First-principles data

Calculations on amorphous W₅₉Mo₃₃Ta₈ alloy with r²SCAN (remark: a learned potential made the glass; some cells are partly ordered) yield a c_v (harmonic, 500 K) of 0.159 J/g·K and a c_v (harmonic, 600 K) of 0.159 J/g·K. With HSE, we obtain for the Lu_Hf defect in a-Hf₁₆.₆₇Si₁₆.₆₇O₆₆.₆₇ (site average) (remark: this method missed its lab check; a learned potential made the glass; only 3 of 6 sites gave a value) a vertical CTL (0 → -1) vs. VBM of 2.67 eV and an unrelaxed charge transition level, energy below E_CBM, 0 → -1 in the 0 geometry of 3.27 eV. With r2SCAN+rVV10, we obtain for amorphous Si53Y30Al17 oxide (remark: a learned potential made the glass) a k_min(300 K) in the Cahill-Pohl model of 1.1 W/(m·K), a Cahill-Pohl lower limit to the thermal conductivity at high T of 1.2 W/(m·K), a longitudinal sound speed c_L of 5.94 km/s and a shear sound velocity of 3.26 km/s. With r2SCAN with HSE06's shift, we obtain for a-Ge₃₄As₃₀Se₃₆ (remark: a learned potential made the glass) a refractive index at a wavelength of 1550 nm of 3.504. With r2SCAN+rVV10, we obtain for a-Ge₃₀S₄₉Te₂₁ (remark: a learned potential made the glass; this method failed its lab check; its conductivities tend to be low) a diffuson thermal conductivity (Allen-Feldman) at 300 K of 0.162 W/(m·K) and an α(300 K) of 0.130 mm²/s. Calculations on amorphous Si62Ca26B12 oxynitride with 41% N with r2SCAN+rVV10 (remark: a learned potential made the glass) yield a ⟨Z*⟩ of B of 2.05 e, a ⟨Z*⟩ of Ca of 2.41 e, a ⟨Z*⟩ of N of -2.19 e, a ⟨Z*⟩ of O of -1.88 e and a ⟨Z*⟩ of Si of 3.14 e. With r2SCAN+rVV10, we obtain for amorphous 87.6ZnO–6.7Ga₂O₃–5.6Al₂O₃ (mol%) (remark: a learned potential made the glass; this method failed its lab check; its conductivities tend to be low) an Allen–Feldman thermal conductivity κ_AF at T = 100 K of 0.460 W/(m·K), an Allen–Feldman thermal conductivity κ_AF at T = 150 K of 0.583 W/(m·K), an Allen–Feldman thermal conductivity κ_AF at T = 200 K of 0.664 W/(m·K), an Allen–Feldman thermal conductivity κ_AF at T = 250 K of 0.718 W/(m·K), an Allen–Feldman thermal conductivity κ_AF at T = 400 K of 0.801 W/(m·K) and an Allen–Feldman thermal conductivity κ_AF at T = 500 K of 0.825 W/(m·K). With r2SCAN+rVV10, we obtain for a-Al₀.₆₈Mg₀.₃₂O₁.₀₂₅N₀.₂₁ (remark: a learned potential made the glass) a c_v (harmonic, 500 K) of 1.03 J/g·K and a c_v (harmonic, 600 K) of 1.09 J/g·K. Calculations on amorphous Hf70Sr30 oxide with r2SCAN+rVV10 (remark: a learned potential made the glass) yield a ⟨Z*⟩ of Hf of 4.70 e, a ⟨Z*⟩ of O of -2.39 e and a ⟨Z*⟩ of Sr of 2.57 e. With r2SCAN+rVV10, we obtain for amorphous 94SiO₂–6MgO (mol%) (remark: a learned potential made the glass) a c_v (harmonic, 500 K) of 0.974 J/g·K and a c_v (harmonic, 600 K) of 1.04 J/g·K. With r2SCAN+rVV10, we obtain for amorphous Si15Se85 (remark: a learned potential made the glass) a specific mass of 3.79 g/cc. Calculations on amorphous 42.2La₂O₃–19.8Al₂O₃–27.6ZrO₂–10.3Sc₂O₃ (mol%) with r2SCAN+rVV10 (remark: a learned potential made the glass) yield a c_v (harmonic, 500 K) of 0.487 J/g·K and a c_v (harmonic, 600 K) of 0.501 J/g·K.